Calculated properties

crystal, symmetry, case, theory, remark, surface energy [J/m²]
Mg4ZnO5, C2/m, "(100) surface plane, 17.2 Å film", PBE, doubtful: it includes the strain energy of another functional's geometry, 2.98